Calculations on SrPbTi$_{2}$O$_{6}$ in I-42m with PBE (remark: doubtful) yield an electron effective mass m* of 0.65 m_0.

With PBE+D3(BJ), we obtain for MgCdSn2O6 in R3 (+5.4% shear strain between [11-20] and [0001]) an electron effective mass m* of 0.20 m_0.